Formula, Space group, Case, Functional, Remark, Result
monoclinic ordered NbAs0.25P0.75, No. 5, -0.75% biaxial strain in the (001) plane, r2SCAN meta-GGA, -, length of lattice vector a 4.731 Å; cell parameter along the b axis 11.44 Å; unit-cell parameter c 4.782 Å; crystallographic density Dx 6.923 g/cc; average nearest-neighbor distance 2.533 Å; shortest P–neighbor distance in the first coordination shell 2.521 Å
trigonal MgHg7SSe7, No. 156, -, PET-MAD-S 1.6 (machine-learned potential), -, B0 47 GPa
tetragonal NaAg4Br5 (sodium silver bromide), No. 139, -, PET-OMat-S (machine-learned potential), -, B0 34 GPa
tetragonal BaRh2GeAs, No. 107, +3% biaxial strain in the (001) plane, r2SCAN meta-GGA, -, electronic density of states near the Fermi level (within about 0.2 eV) 0.581 states/eV per atom; strain energy 17.58 meV/atom; mean in-plane stress (negative in compression) 3.856 GPa
orthorhombic intermetallic RePd2, No. 63, on the lattice of ReNi2, HSE06 hybrid DFT, -, electronic density of states near the Fermi level (within about 0.2 eV) 0.383 states/eV per atom
tetragonal ZrMoN (zirconium molybdenum nitride), No. 129, -, GGA-PBEsol, -, lowest optical-branch frequency at the BZ center (negative for an imaginary mode) 135.7 1/cm
monoclinic W2Mo2Te5Se3, No. 6, -, r²SCAN+SOC, doubtful: it includes the strain energy of another functional's geometry, formation energy -0.3 eV per atom
tetragonal TaNbSi2P2, No. 99, -, HSE06 hybrid DFT, -, electronic density of states near the Fermi level (within about 0.2 eV) 0.191 states/eV per atom